First-principles data

According to DFT (PBE), Se substituting for Te in rock-salt PbTe in Fm-3m (1 in 16) (remark: doubtful) has a substitution energy of -0.2 eV.